Computed values

compound, symmetry, system, theory, remark, result
Pd4ZnAl3, Im-3m, -, r²SCAN, -, calculated density 8.40 g/cm³; ΔE vs. competing phases 26 meV atom⁻¹; cohesive energy per atom 4.40 eV/atom; total density of states (TDOS) at EF 0.32 per eV per atom
ScAlGe, #139, -, PBEsol, -, ρ(300 K) for 8 nm × 8 nm wire 43.8 μΩ·cm
RaPdH₃, #139, -, r²SCAN, -, formation energy -0.49 eV/atom
Cs₂PdBr₄Cl₂, #139, -, HSE06, -, computed direct band gap 1.54 eV
half-Heusler TaFeSb, -, temperature: 300, r²SCAN, -, "r2SCAN Boltzmann-transport lattice thermal conductivity κl along the best-conducting direction at room temperature 31.45 W/m·K; lowest directional κL at room temperature (r2SCAN, phonon BTE) 31.45 W/m·K; lattice thermal conductivity anisotropy ratio κ_max/κ_min at room temperature (BTE, r2SCAN) 1.00; κL (avg., isotopically pure, 300 K, r2SCAN-BTE) 31.73 W/m·K; r2SCAN BTE mode-averaged phonon linewidth normalized by frequency at room temperature 0.4 %; fraction of the phonon thermal conductivity carried by interband tunneling at room temperature (r2SCAN BTE) 0.0 %"
Sr₃TiNb₂O₁₀, #63, -, r²SCAN, -, formation energy -3.27 eV/atom
Sn₃F₈, #12, -, "r²SCAN with independent particles and HSE06's gap, where absorption reaches 1 per μm", "by direct transitions alone, 0.23 eV above the indirect gap", photon energy at which the absorption coefficient reaches 1 μm⁻¹ 4.85 eV
NaScI₂Cl₆, #12, -, r²SCAN+rVV10, -, net magnetization 0.00 μ_B/atom
Cs₂Cd₆As₅, #160, -, r²SCAN, -, formation energy -0.32 eV/atom
YGa₂Si₂, #164, -, r²SCAN, -, formation energy -0.35 eV/atom
CaMn2Sb2, P-3m1, transition: Néel, r²SCAN linear response, -, Weiss temperature from linear-response exchange parameters -1260 K
BaPb₂I₆, #162, -, r²SCAN, -, high-frequency dielectric constant 4.61